{"compound": "low-density a-InGaZnO4 model with ρ = 4.75 g·cm⁻³", "system": "interstitial H (charge 0; as H on metal; nearest metals Zn at 1.6 Å, Ga at 3.5 Å, Ga at 4.1 Å, Ga at 4.2 Å and In at 4.4 Å)", "method": "r2SCAN", "remark": "not checked against measurements; a learned potential made the glass; this form is never the stable one in HSE06", "standard deviation of the whole ESR pattern from In, Ga and H hyperfine splittings [mT]": 14.3, "standard deviation of the whole ESR pattern from In, Ga and H hyperfine splittings (without the nucleus that adds most) [mT]": 8.1, "participation ratio of the spin (as a share of a cell of about 170 atoms)": 0.035}